TiTe3 (titanium tritelluride) (P2_1/m, monoclinic) | r²SCAN+D4 | formation energy: -0.58 eV/atom
Cs8Zr4Ti10TaSiAsO35 (P1, triclinic) | r2SCAN | shear modulus: 30 GPa | Young's modulus: 75 GPa